First-principles data

With r²SCAN on r²SCAN+rVV10 geometries, we obtain for a free-standing (100) film of 6 cation layers cut from β (C2/m) Ga2O3 (indexed on a 12.2 × 3.0 × 5.8 Å cell, 2×1 cell, bare, doped with 1 In for Ga per 35 Å² cell, dopants in the second cation layer) (remark: not checked against measurements) a solution energy (taking up bixbyite In2O3 and giving off β-Ga2O3) of 0.284 eV per In and a change in E_vac(dopant side) − E_vac(far side) due to doping of -0.17 eV.
With PBEsol on r²SCAN+rVV10 geometries, we obtain for a free-standing wurtzite (P6_3mc) GaN(10-10) slab with 6 cation layers (2x1 cell, bare film, In-doped at 1 Ga sites, cell area 33 Å², dopants in the 2nd cation layer) (remark: not checked against measurements) a solution energy (taking up wurtzite InN and giving off wurtzite GaN) of 0.244 eV per In and a change in E_vac(dopant side) − E_vac(far side) due to doping of -0.16 eV.
With one-shot HSE06 on r²SCAN+rVV10 orbitals and geometries, we obtain for a free-standing (0001) film of 7 cation layers cut from wurtzite (P63mc) AlN (2×2 cell, with 3 × (OH⁻ added on the positive face and H⁺ added on the negative face), doped with 1 In for Al per 33 Å² cell, dopants in the outermost cation layer at the polarization's positive face) (remark: not checked against measurements) a solution energy (taking up wurtzite InN and giving off wurtzite AlN) of -0.450 eV per In.
Calculations on a substrate-free alpha-Al₂O₃ film (R-3c corundum) with (0001) orientation and 7 layers of cations (hkl in the 4.8 × 4.8 × 13.0 Å setting, 2×2 supercell, unpassivated, 1 In-substituted Al sites per 78 Å² cell, dopants in the centre of the film) with one-shot HSE06 on r²SCAN+rVV10 orbitals and geometries (remark: not checked against measurements) yield a solution energy (taking up bixbyite In2O3 and giving off corundum) of 1.444 eV per In.